Calculated properties

[PBEsol] Mo5Ti2 in R-3m: density of states within about 0.4 eV of the Fermi level = 0.776 states/eV per atom
[r2SCAN+SOC] Au5Ta in Amm2: density of states within about 0.4 eV of the Fermi level = 0.496 states/eV per atom
[PBEsol] Ga6CoLa in P4/mmm, neutral Ga vacancy (next to 2 Co and 3 Ga), 32-atom cell: density of states within about 0.4 eV of the Fermi level = 0.470 states/eV per atom
[WC] Heusler AlRu2Nb: density of states within about 0.4 eV of the Fermi level = 0.128 states/eV per atom
[PBEsol] Zr3C2Sn in P63/mmc, neutral Zr vacancy (3-fold site), 36-atom cell: density of states within about 0.4 eV of the Fermi level = 0.285 states/eV per atom
[r²SCAN] Hf3Zr2C2N3 in R3m, Ta substituting for Zr (next to 6 N), 25% Ta: density of states within about 0.4 eV of the Fermi level = 0.249 states/eV per atom
[PBEsol] ZnPtBa in P63/mmc, neutral Zn vacancy, 24-atom cell (remark: doubtful): density of states within about 0.4 eV of the Fermi level = 0.409 states/eV per atom
[r²SCAN] Mg2Rh5CoB2 in P4/mbm, neutral Co vacancy, 40-atom cell: density of states within about 0.4 eV of the Fermi level = 0.419 states/eV per atom, spin polarisation near the Fermi level = -16.99 %, net spin moment of the cell = 9.376 μB, largest spin moment on one atom = 2.360 μB
[HSE06] V3TiS8 in Immm: density of states within about 0.4 eV of the Fermi level = 0.408 states/eV per atom
[LDA] CV2 in P-3m1: density of states within about 0.4 eV of the Fermi level = 0.669 states/eV per atom
[AM05] MnIr4Ga3 in I4/mmm: density of states within about 0.4 eV of the Fermi level = 0.330 states/eV per atom, spin polarisation near the Fermi level = 53.99 %, largest spin moment on one atom = 3.568 μB
[BEEF-vdW] Ti4CN2 in P1: density of states within about 0.4 eV of the Fermi level = 0.387 states/eV per atom
[r²SCAN] TaW3S2Se6 in Pmm2, neutral W-on-S antisite, 24-atom cell: density of states within about 0.4 eV of the Fermi level = 0.092 states/eV per atom
[PBEsol] body-centered cubic V: density of states within about 0.4 eV of the Fermi level = 1.597 states/eV per atom
[optPBE-vdW] SnIr in P-3m1: density of states within about 0.4 eV of the Fermi level = 0.428 states/eV per atom
[rMS-RPBEl] A15 Nb3Pt in Pm-3n, Li substituting for Nb, 1 in 24: density of states within about 0.4 eV of the Fermi level = 0.936 states/eV per atom
[r2SCAN+SOC] Ca9Bi3N2 in P-3m1, neutral C interstitial, 28-atom cell: density of states within about 0.4 eV of the Fermi level = 0.079 states/eV per atom
[PBEsol] In5CoEr in P4/mmm (remark: doubtful): density of states within about 0.4 eV of the Fermi level = 1.212 states/eV per atom
[PBEsol] SnPdY in P31m, Pt replacing Pd (next to 6 Sn and 3 Y), 1 in 9: density of states within about 0.4 eV of the Fermi level = 0.395 states/eV per atom
[HSE12] Ni2B in Pnma: density of states within about 0.4 eV of the Fermi level = 0.332 states/eV per atom
[SCAN+rVV10] GaRhV6 in Pm-3: density of states within about 0.4 eV of the Fermi level = 0.980 states/eV per atom
[HSE06] Ga3Cu2La in P6/mmm, neutral Cu on the Ga site, 36-atom cell: density of states within about 0.4 eV of the Fermi level = 0.252 states/eV per atom
[LDA] WNbS3Se in P3m1: density of states within about 0.4 eV of the Fermi level = 0.389 states/eV per atom
[HSE06] Zn2AuRu in P4/mmm, neutral Au on the Ru site, 32-atom cell: density of states within about 0.4 eV of the Fermi level = 0.221 states/eV per atom
[HSE06] LaScNi2Ga2 in P-3m1, neutral Ga-on-Sc antisite, 24-atom cell: density of states within about 0.4 eV of the Fermi level = 0.501 states/eV per atom
[HSEsol] Ir2AuTe4 in Fd-3m, neutral Te vacancy, 56-atom cell: density of states within about 0.4 eV of the Fermi level = 0.296 states/eV per atom
[PBEsol] SnAu2In2 in P-3m1: density of states within about 0.4 eV of the Fermi level = 0.416 states/eV per atom
[HSE06] Sn2AgAu7Sb2 in C2/m: density of states within about 0.4 eV of the Fermi level = 0.312 states/eV per atom
[LDA] ZnCu2Sr2 in C2/m: density of states within about 0.4 eV of the Fermi level = 0.524 states/eV per atom
[MGGAC] Sc5S7 in C2/m, neutral Sc vacancy (site 1 of 3), 36-atom cell: density of states within about 0.4 eV of the Fermi level = 0.005 states/eV per atom
[HISS] In2Zn in Fm-3m, Sn replacing In, 1 in 16 (remark: doubtful): density of states within about 0.4 eV of the Fermi level = 0.263 states/eV per atom
[r2SCAN+SOC] Sc4PdAu2Ga in R-3m: density of states within about 0.4 eV of the Fermi level = 0.633 states/eV per atom